Simulation summary

Calculations on PdCuSn₄ (Fmmm, #69) with r²SCAN yield a lattice constant a of 9.356 Å, a lattice constant b of 9.356 Å and a lattice constant c of 11.67 Å. Calculations on Zr₂TiCN₂ (P3m1, #156) with r²SCAN yield a lattice constant a of 3.207 Å and a lattice constant c of 7.783 Å.